formula	case	functional	remark	Huang–Rhys factor for lattice relaxation after the charge-state change -1 → 0, evaluated in charge state 0	energy of the effective phonon mode at charge 0, 1D configuration coordinate for the 0/-1 transition [meV]	Huang–Rhys factor for lattice relaxation after the charge-state change 0 → -1, evaluated in charge state -1	energy of the effective phonon mode at charge -1, 1D configuration coordinate for the 0/-1 transition [meV]	emission FWHM at 0 K for electron capture in charge state 0 [eV]	emission FWHM at 0 K for hole capture in charge state -1 [eV]
α-quartz silicon(IV) oxide	phosphorus–tin complex (P_Si–Sn_Si), spin-polarized, total moment 1 μB at charge state 0 and 0 μB at charge state -1, not the lowest-energy structure but a metastable one at charge state 0	DD-r2SCAN	one vibration describes it poorly; such values missed their lab check	57	27	65	26	0.53	0.53